Calculated properties

According to HISS, BiAgSr(11-20) (P6_3mc) (4.9 Å thick layer) (remark: doubtful: it includes the strain energy of another functional's geometry) has a specific surface energy of 0.7 J m⁻².

According to PBEsol, the (010) surface of Pt5Ni (Cmmm) (11.6 Å film) has a specific surface energy of 2.1 J m⁻².